Simulation summary

- alpha-aluminum oxide, Mg dopant on an Al site (MgAl), net magnetization 2 μB (q = +1), 1 μB (q = 0): DD-r²SCAN transition level ε(+/0) measured from the VBM 1.30 eV, transition level ε(+/0) measured down from the CBM 8.85 eV